According to HSE06+D3(BJ), a neutral selenium vacancy (site 1 of 3) in HfTaSe$_3$Te (P3m1) (24-atom cell, from the pure elements) (remark: doubtful: it includes the strain energy of another functional's geometry) has a formation energy of 4.45 eV.
According to HSE, a neutral Cd-on-Te antisite (site 3 of 6) in Cd4SeTe3 (Pm) (32-atom cell, from the pure elements) (remark: doubtful: it includes the strain energy of another functional's geometry) has a formation energy of 3.46 eV.
At the GGA-PBEsol level, a neutral bromine vacancy (site 6 of 6) in CsLi$_2$YBr$_6$ (P1) (30-atom cell, from the pure elements) shows a formation energy of 4.06 eV.
At the optB88-vdW level, a neutral palladium vacancy in Ti$_4$Pd$_4$Zn (I4/mmm) (27-atom cell, from the pure elements) (remark: doubtful: it includes the strain energy of another functional's geometry) shows a formation energy of 2.09 eV.
At the GGA-PBEsol level, a neutral Sc vacancy in MgSc2Hf (P4/mmm) (48-atom cell, from the pure elements) shows a formation energy of 1.98 eV.
According to GGA-PBEsol, a neutral interstitial hydrogen atom in Mo$_3$Zn (Pm-3n) (32-atom cell, Mo-rich) has a formation energy of -0.07 eV.
According to GGA-PBEsol, a neutral In vacancy in Ni6In2N (P4/mmm) (36-atom cell, from the pure elements) has a formation energy of 2.19 eV.
At the HSE level, a neutral niobium vacancy (site 5 of 6) in Nb$_3$Se$_5$ (P1) (48-atom cell, Nb-rich) (remark: doubtful: it includes the strain energy of another functional's geometry) shows a formation energy of 4.16 eV.